Calculated properties

Crystal; Symmetry; Method; Formation energy from the elements [eV per atom]
Cu2TiO3; Fd-3m, cubic; HSE06 hybrid DFT; -1.68
WCo6Ge; Fm-3m, cubic; r2SCAN meta-GGA; 0.18
Sc6Al4B9; P3m1; r2SCAN meta-GGA; -0.72
TaRhTe2; Pmna, orthorhombic; rev-vdW-DF2; -0.35
Ba15Cu8CdW8O48; P-4m2, tetragonal; r2SCAN+U; -2.43
RbIr4GaAl2Ge; I4mm, tetragonal; r2SCAN+rVV10; -0.50
Al2TeS4; P4/mcc, tetragonal; r2SCAN meta-GGA; -0.75
SrNbO3F; Pna21, orthorhombic; r2SCAN meta-GGA; -3.30
LaAsP4; P21/m; r2SCAN meta-GGA; -0.67
Ta8Zn3; C2/m; r2SCAN meta-GGA; 0.02
Na4Ag2VCl8; I4/mmm, tetragonal; r2SCAN+rVV10; -1.67
orthorhombic inverse perovskite Sr3SiO; -; r2SCAN meta-GGA; -1.49
Mg2IrSi; R3m, rhombohedral; r2SCAN meta-GGA; -0.53
Mo3N2; R-3m, rhombohedral; r2SCAN meta-GGA; -0.43
PdGa5Al3O14; P1; r2SCAN meta-GGA; -2.23
RbSc2Hf5N8; R-3m, rhombohedral; r2SCAN meta-GGA; -1.86
ZnBe2S3; Fdd2; HSE06 hybrid DFT; -1.10
In2Nb6P3S6; P-62m, hexagonal; r2SCAN meta-GGA; -1.09
RbSc3Ta2W2O16; C2/c; HSE06 hybrid DFT; -2.92
PrNiGa; Pnma, orthorhombic; r2SCAN meta-GGA; -0.55
SrLa12Sn2TcO24; R-3; r2SCAN meta-GGA; -3.20
BaAl2Si3S10; P4/mcc; r2SCAN+rVV10; -1.15
Nd2Ni2In; I41/amd; r2SCAN meta-GGA; -0.46
Na3Bi2O6; P2/c, monoclinic; r2SCAN meta-GGA; -1.36